{"compound": "SiBr2(CH3)2_ads on molybdenum (110)", "method": "detailed balance with unit sticking on r²SCAN+rVV10//rev-vdW-DF2", "remark": "the same calculation in rev-vdW-DF2 missed its lab check on binding energies", "desorption rate constant at 200 °C, log10(k/s⁻¹)": 5.9, "desorption rate constant at 300 °C, log10(k/s⁻¹)": 7.7, "desorption rate constant at 400 °C, log10(k/s⁻¹)": 8.9}
{"compound": "cyclo[CH(CH2CH3)CH2CH2CH2CH2] surface species on ruthenium (10-15)", "method": "detailed balance with unit sticking on rev-vdW-DF2", "remark": "this method missed its lab check on binding energies", "desorption rate constant at 200 °C, log10(k/s⁻¹)": 5.8, "desorption rate constant at 300 °C, log10(k/s⁻¹)": 7.8, "desorption rate constant at 400 °C, log10(k/s⁻¹)": 9.1}